Calculated properties

At the DFT (LDA) level, Fe3Mn in P4/mmm (remark: doubtful) shows a total energy with respect to the Cmmm structure of 118.4 meV atom⁻¹.

At the RPBE level, TaW in Pm-3m (remark: doubtful: it includes the strain energy of another functional's geometry) shows a total energy with respect to the Cmmm structure of -35.01 meV atom⁻¹.

According to DFT-PBE, O5Ta2 in Cmmm (started as P2/m) (remark: doubtful: it includes the strain energy of another functional's geometry) has a total energy with respect to the Cmmm structure of -0.05 meV atom⁻¹.